Simulation summary

According to HSE06, K2ZrCu2S4 in C2/m has a density of 3.738 g/cm³, a mean distance to the nearest neighbour of 2.541 Å, a lattice constant a of 13.97 Å, a lattice constant b of 3.818 Å, a lattice constant c of 7.485 Å and a β of the conventional cell of 109.1 °.

According to HSE06, Sc₂YAlN₄ in P4mm has a density of 4.657 g/cm³, a mean distance to the nearest neighbour of 2.122 Å, a lattice constant a of 3.218 Å, a lattice constant c of 9.013 Å and a mean distance from the Y site to its 6 nearest neighbours of 2.305 Å.

According to r²SCAN, BaZnBiSb in I4/mmm has a density of 7.043 g/cm³, a mean distance to the nearest neighbour of 3.090 Å, a lattice constant a of 4.572 Å, a lattice constant c of 24.07 Å and a mean distance from the Ba site to its 12 nearest neighbours of 3.714 Å.

According to HSE06, Pb3In2O6 in I4/mmm has a density of 8.919 g/cm³, a mean distance to the nearest neighbour of 2.187 Å, a lattice constant a of 4.123 Å, a lattice constant c of 20.75 Å and a mean distance from the Pb site to its first shell of neighbours of 2.589 Å.